When gaseous [PbI2]2 is calculated with PBE0-D3(BJ), the closest Pb-I separation between the central atom and its ligands is 2.834 angstrom, the upper end of the range of central Pb to ligand I distances is 3.066 angstrom, the IAO partial charge of the central Pb atom is 0.49 e, the Q_Bader of the central Pb is 0.95 e and the intramolecular distance between the two central atoms is 3.898 angstrom.